| Compound | System | Functional | Remark | Result |
|---|---|---|---|---|
| chlorinated α-Al2O3(0001) slab with a terminal Cl density of 5.1 nm⁻² and a bridging OH density of 5.1 nm⁻² | surface O atom (bonded to 3 Al, and to Ti of the adsorbate; 2.6 Å below the adsorbate-free surface's top heavy atom; one of 3 alike) beside the adsorbed product of the step O-H* + Ti(OiPr)4 → O-Ti(OiPr)3* + iPrOH, θ = 0.73 nm⁻² | PBEsol ΔSCF on r²SCAN+rVV10 geometries | its lab check passed, but had no case like this; the product may have lower forms | core-level O 1s binding energy (from the vacuum level of the adsorbate-free surface, calibrated to one measured line) 538.25 eV; core-level O 1s binding-energy shift (relative to the substrate's own line) 0.21 eV |
| OH-terminated m-HfO2(001) (7.6 bridging OH nm⁻²) | O atom (in Cl2HHfO; bonded to H and Hf, and to Hf of the surface) of the adsorbed product of the step O-HfCl3* + H2O → O-HfCl2(OH)* + HCl (earlier: HfCl4 binds at O-H and loses Cl as HCl), θ = 0.95 nm⁻² | HSE06 ΔSCF on r²SCAN+rVV10 geometries | its lab check passed, but had no case like this; the product may have lower forms | core-level O 1s binding energy (from the vacuum level of the adsorbate-free surface, calibrated to one measured line) 537.25 eV; core-level O 1s binding-energy shift (relative to the substrate's own line) 1.93 eV |
| α-cristobalite SiO2(101) with 4.9 Q³ silanols/nm² | surface O atom (bonded to H and Si, and to Fe of the adsorbate; 0.1 Å above the adsorbate-free surface's top heavy atom) beside the adsorbed product of the step O-Fe(C5H5)* + H2S → O-Fe(SH)* + CpH (earlier: FeCp2 binds at O-H and loses Cp as CpH), θ = 0.61 nm⁻² | r²SCAN ΔSCF on r²SCAN+rVV10 geometries | its lab check passed, but had no case like this; the product may have lower forms | core-level O 1s binding energy (from the vacuum level of the adsorbate-free surface, calibrated to one measured line) 540.13 eV; core-level O 1s binding-energy shift (relative to the substrate's own line) 2.16 eV; initial-state part of the O 1s shift (relative to the substrate's own line) 1.83 eV; final-state (screening) part of the O 1s shift (relative to the substrate's own line) 0.33 eV |
| ZnO(10-10) (wurtzite), hydroxylated, with 3.0 terminal OH/nm², 3.0 bridging OH/nm² and 3.0 H2O/nm² | surface O atom (bonded to H and 3 Zn; donating an H bond to O; 1.8 Å below the adsorbate-free surface's top heavy atom) beside reacted hexafluoroacetylacetone (enol) (split into C5HF6O2 (on Zn) and H (on O)), θ = 0.75 nm⁻² | r²SCAN ΔSCF on r²SCAN+rVV10 geometries | its lab check passed, but had no case like this; other products may be lower | core-level O 1s binding energy (from the vacuum level of the adsorbate-free surface, calibrated to one measured line) 536.70 eV; core-level O 1s binding-energy shift (relative to the substrate's own line) 1.74 eV; initial-state part of the O 1s shift (relative to the substrate's own line) 0.79 eV; final-state (screening) part of the O 1s shift (relative to the substrate's own line) 0.95 eV |
| bare (0001)-oriented cobalt surface | O atom (bonded to C, and to 3 Co of the surface) of intact adsorbed CF3COOH, θ = 1.19 nm⁻² | RPBE ΔSCF on r²SCAN+rVV10 geometries | its lab check passed, but had no case like this | core-level O 1s binding energy (from the Fermi level, calibrated to one measured line) 531.13 eV |
| hydroxylated anatase TiO2(001), with 4.7 terminal OH per nm² | surface O atom (bonded to Ti, and to Ti of the adsorbate; accepting an H bond from O; level with the adsorbate-free surface's top heavy atom; one of 2 alike) beside the adsorbed product of the step O-H* + O-Ti(C5Me5)(OMe)2* → (O)2Ti(C5Me5)(OMe)* + MeOH (earlier: Ti(C5Me5)(OMe)3 binds at O-H and loses OMe as MeOH), coverage 0.78 per nm² | PBEsol ΔSCF on r²SCAN+rVV10 geometries | its lab check passed, but had no case like this; the real surface's full reconstruction is left out; the product may have lower forms | core-level O 1s binding energy (from the vacuum level of the adsorbate-free surface, calibrated to one measured line) 535.77 eV; core-level O 1s binding-energy shift (relative to the substrate's own line) 0.08 eV |
| clean (-111)-oriented monoclinic ZrO2 surface | O atom (bonded to 2 O, and to Zr of the surface) of intact adsorbed O3, θ = 0.75 nm⁻² | r²SCAN ΔSCF on r²SCAN+rVV10 geometries | its lab check passed, but had no case like this; less sure, as electrons probably drifted into a level that the hole pulls down | core-level O 1s binding energy (from the vacuum level of the adsorbate-free surface, calibrated to one measured line) 540.08 eV; core-level O 1s binding-energy shift (relative to the substrate's own line) 4.93 eV; final-state (screening) part of the O 1s shift (relative to the substrate's own line) 0.50 eV |
| diamond(100)-(2×1), with one H on each dimer atom | O atom (in OH; bonded to H, and to C of the surface) of reacted atomic O (turned into OH (with H from the slab, on C)), coverage 0.99 per nm² | HSE06 ΔSCF on r²SCAN+rVV10 geometries | other products may be lower | core-level O 1s binding energy (from the vacuum level of the adsorbate-free surface, calibrated to one measured line) 536.66 eV |